Simulation summary

With r²SCAN+D3(BJ), we obtain for Cd2Al2O5 (Ima2) a ΔE$_{f}$ of -2.37 eV/atom.
Calculations on ordered Mg$_{0.25}$Hg$_{0.75}$S (C2/m) with r²SCAN+rVV10+SOC yield a ΔE$_{f}$ of -0.55 eV/atom.
Calculations on InGa2Al2N5 (Imm2) with PET-MAD-S 1.6 (machine-learned potential) yield a ΔE$_{f}$ of -0.91 eV/atom.
With MS0, we obtain for La$_{2}$AsTe (P4/mmm) a ΔE$_{f}$ of -1.66 eV/atom.
Calculations on Pb$_{5}$SrSi$_{2}$Cl$_{4}$ (C2/m) with LDA (remark: doubtful: it includes the strain energy of another functional's geometry) yield a ΔE$_{f}$ of -0.65 eV/atom.
With r2SCAN, we obtain for Hg4ZnS2Te3 (R3m) a ΔE$_{f}$ of -0.25 eV/atom.
With r2SCAN, we obtain for CdCaO$_{2}$ (R$\bar{3}$m) a ΔE$_{f}$ of -2.27 eV/atom.
With HSE06, we obtain for ordered Ga$_{0.5}$Al$_{0.5}$Bi (R3m) a ΔE$_{f}$ of -0.03 eV/atom.